1L MoSi2N4 contacted by Co(10-10) by r²SCAN+rVV10 → unrelaxed work of separation 0.588 J/m², spacing 2.458 Å, work function of the contact 4.878 eV, change of vacuum level on adding the sheet -1.338 eV
LaPt5 on top of SiGe(001) by DFT (r2SCAN) → interface energy -0.67 J/m²
rhombohedral NaHoS2(10-14)/rhombohedral CdCN2(01-12) by r²SCAN+rVV10 → work of separation 0.68 J/m², shortest distance across 2.42 Å, interface dipole 0.26 eV
PdGe on top of Si(001) by r²SCAN with HSE06 band edges → electron barrier 0.62 eV, hole barrier 0.50 eV
tetragonal CuInSe2(101) on tetragonal ZnSnP2(101), fit 2 by r²SCAN+rVV10 with HSE06 band edges (remark: this method missed its lab check) → valence offset (film less substrate) -0.34 eV, conduction offset (film less substrate) -1.31 eV
Hf2Ga3 on top of 3C-SiC(110) by r²SCAN with HSE06 band edges (remark: this method failed its lab check) → electron barrier 0.48 eV, hole barrier 1.74 eV
Ti3Au on top of c-BN(110) by r²SCAN with HSE06 band edges (remark: this method failed its lab check) → electron barrier 2.92 eV, hole barrier 2.86 eV
film of Cu3Au(111) on HfO2(101) (tetragonal zirconia structure) by r²SCAN+rVV10 → spacing 2.13 Å
film of largely disordered Hf3Be on a-HfO2, with 7 interfacial O atoms per nm² by DFT (r2SCAN) (remark: a learned potential made the glass) → work function of the parted electrode 3.797 eV
monoclinic HfO2(10-1) covered by tetragonal Fe2B(101) by r²SCAN+rVV10 with HSE06 band edges (remark: this method failed a lab check: a barrier's change between two metals on one substrate) → electron barrier 1.88 eV, hole barrier 3.79 eV
hexagonal Be(0001)/rhombohedral IrF3(0001) by r²SCAN+rVV10 → shortest distance across 1.49 Å, interface dipole 0.01 eV
cubic AlAs(110) on cubic AgI(110) by r²SCAN+rVV10 with HSE06 band edges → valence offset (film less substrate) 0.04 eV, conduction offset (film less substrate) -0.26 eV
1L BiOCl contacted by 1T-TaSe2 by r²SCAN+rVV10 with HSE06 band edges (remark: this method failed a lab check: a barrier's change between two contacts, against spectra) → hole barrier 3.049 eV
I4/mmm Mn2Au(001) on F-43m SiGe(110) by r²SCAN+rVV10 → shortest distance across 2.42 Å, interface dipole -0.86 eV
Mo3Si on top of Ge(001) by DFT (r2SCAN) → interface energy 1.31 J/m²
Cmcm ZrGe2(010) on I4/mmm MoSi2(110) by r²SCAN+rVV10 → work of separation 3.28 J/m², shortest distance across 2.62 Å, contact potential -0.54 eV
interstitial Li at the Ge/Si(111) interface, areal density 1.95 × 10¹⁴ cm⁻² by DFT (r2SCAN) → energy relative to the main interface site (as an interstitial, in the interior of Si) -0.05 eV, energy relative to the main interface site (as an interstitial, in the interface) 0.00 eV, energy relative to the main interface site (as an interstitial, in the interior of Ge) 0.10 eV
1L PbI2 contacted by Ti3C2Cl2 by r²SCAN+rVV10 → unrelaxed work of separation 0.188 J/m², spacing 3.542 Å, work function of the contact 4.447 eV, change of vacuum level on adding the sheet 0.026 eV
PdCoO2 on top of β-Ga2O3(010) by DFT (r2SCAN) → interface energy 0.71 J/m²
Cr3Si on top of Ge(111) by DFT (r2SCAN) → interface energy 1.87 J/m²
film of Rh(001) on La2SiO5(100) (X1 oxyorthosilicate structure) by r²SCAN+rVV10 → spacing 2.28 Å
B in place of Ge or Si at the interface of PtSi(110) on Si0.5Ge0.5(111), 0.63×10¹⁴ per cm² by DFT (r2SCAN) (remark: an idealized interface; this method failed its lab check) → segregation energy (from the interior of Si0.5Ge0.5) -0.51 eV, segregation energy (from the interior of PtSi) -0.94 eV
film of Ca(001) on ZrN(110) (rock salt structure) by r²SCAN+rVV10 → work of separation 2.50 J/m², work of adhesion (at most twice the metal's surface energy) 1.10 J/m², contact angle 0 degrees, spacing 1.80 Å
cubic AlAs(110) on tetragonal AlInP2(100) [zincblende (110)], fit 3 by r²SCAN+rVV10 with HSE06 band edges (remark: this method missed its lab check) → valence offset (film less substrate) 0.08 eV, conduction offset (film less substrate) -0.12 eV